Simulation summary

formula, symmetry, method, result
K2AcPuO6, P2_1/c, r2SCAN meta-GGA, magnitude of the Pu spin magnetic moment with spin-orbit coupling 1.10 Bohr magnetons
NpOI, P4/nmm, r²SCAN+rVV10, magnitude of the Np spin magnetic moment with spin-orbit coupling 3.20 Bohr magnetons